Computed values

In2WO6 (#136) by r2SCAN => highest phonon frequency ω_max 847 cm-1, average phonon wavenumber 353 cm-1, Debye temperature θ_D from the average phonon frequency 678 K, largest frequency gap in the phonon band structure 60 cm-1, vibrational zero-point energy 65.7 meV/atom, specific heat at constant volume at 298 K 0.338 kJ/(kg K)
Ba2BN2F (#62) by r2SCAN => highest phonon frequency ω_max 1746 cm-1, average phonon wavenumber 346 cm-1, Debye temperature θ_D from the average phonon frequency 663 K, largest frequency gap in the phonon band structure 626 cm-1, vibrational zero-point energy 64.3 meV/atom, specific heat at constant volume at 298 K 0.360 kJ/(kg K)
YSb3S6 (#11) by r²SCAN+rVV10 => highest phonon frequency ω_max 364 cm-1, frequency of the uppermost LO branch as q → 0 361 cm-1, average phonon wavenumber 181 cm-1, Debye temperature θ_D from the average phonon frequency 348 K, largest frequency gap in the phonon band structure 8 cm-1, vibrational zero-point energy 33.7 meV/atom
MnSeS (#160) by r²SCAN+rVV10 (remark: may be too low, without LO-TO splitting) => highest phonon frequency ω_max 363 cm-1
Hf(P2S6)2 (#88) by r2SCAN => highest phonon frequency ω_max 630 cm-1, average phonon wavenumber 275 cm-1, Debye temperature θ_D from the average phonon frequency 527 K, largest frequency gap in the phonon band structure 103 cm-1, vibrational zero-point energy 51.1 meV/atom, specific heat at constant volume at 298 K 0.516 kJ/(kg K)
Cd3ZnO4 (#215) by r2SCAN (remark: may be too low, without LO-TO splitting) => highest phonon frequency ω_max 509 cm-1
YCuZnAs2 (#156) by r2SCAN => highest phonon frequency ω_max 247 cm-1, frequency of the uppermost LO branch as q → 0 238 cm-1, average phonon wavenumber 144 cm-1, Debye temperature θ_D from the average phonon frequency 277 K, largest frequency gap in the phonon band structure 0 cm-1, vibrational zero-point energy 26.8 meV/atom
defect chalcopyrite mercury thiogallate (#82) by r2SCAN => highest phonon frequency ω_max 387 cm-1, frequency of the uppermost LO branch as q → 0 387 cm-1, average phonon wavenumber 208 cm-1, Debye temperature θ_D from the average phonon frequency 399 K, largest frequency gap in the phonon band structure 36 cm-1, vibrational zero-point energy 38.7 meV/atom
Cu2AuPS4 (#121) by r2SCAN (remark: has imaginary modes) => highest phonon frequency ω_max 488 cm-1, frequency of the uppermost LO branch as q → 0 485 cm-1
BaMg2S3 (#71) by r2SCAN => highest phonon frequency ω_max 418 cm-1, frequency of the uppermost LO branch as q → 0 418 cm-1, average phonon wavenumber 200 cm-1, Debye temperature θ_D from the average phonon frequency 384 K, largest frequency gap in the phonon band structure 0 cm-1, vibrational zero-point energy 37.2 meV/atom
Ba2YMoO6 (P-1) by r²SCAN+U => highest phonon frequency ω_max 798 cm-1, average phonon wavenumber 278 cm-1, Debye temperature θ_D from the average phonon frequency 534 K, largest frequency gap in the phonon band structure 83 cm-1, vibrational zero-point energy 51.8 meV/atom, specific heat at constant volume at 298 K 0.375 kJ/(kg K)
SrMg2F6 (#162) by r2SCAN => highest phonon frequency ω_max 579 cm-1, frequency of the uppermost LO branch as q → 0 579 cm-1, average phonon wavenumber 287 cm-1, Debye temperature θ_D from the average phonon frequency 550 K, largest frequency gap in the phonon band structure 0 cm-1, vibrational zero-point energy 53.3 meV/atom